According to PBE+U, NiAuF3 in R-3, no. 148 has a formation enthalpy of -1.6 eV atom⁻¹.
At the GGA-PBEsol level, InNiCuAg in F-43m, no. 216 shows a formation enthalpy of 0.1 eV atom⁻¹.